DFT results

Q: What does r2SCAN+rVV10 give for SiCl<sub>2</sub> adsorbed on the clean W(110) surface (molecular adsorbate, areal density 0.88 nm⁻²) (remark: at best metastable, as a reacted form is lower in r2SCAN+rVV10)?
A: The net Bader charge on the adsorbate is -0.68 e and the work function change on adsorption is -0.23 eV.

Task: estimate the rev-vdW-DF2 result for cyclo[CH(SiH2)CHCHCHCH] adsorbed on Si-terminated CoSi2(111).
Answer: net Bader charge on the adsorbate -0.32 e, work function change on adsorption (one adsorbate per 1.12 nm²) -0.75 eV and highest harmonic wavenumber of the adsorbate 3112 cm-1